Simulation summary

With LAK, we obtain for In(Ge) in CaHgGeSe₃ (space group P-6, no. 174) (substituted fraction x = 1/6) a calculated max. energy gap near EF of 0.772 eV and a calculated energy gap between occupied and unoccupied states of 0.000 eV.

Calculations on a (0 0 1)-oriented TaW₂ surface (space group Fmmm, no. 69) (20.3 Å thick) with DFT-PBE (remark: doubtful: it includes the strain energy of another functional's geometry) yield a surface energy per unit area of 3.31 J/m2.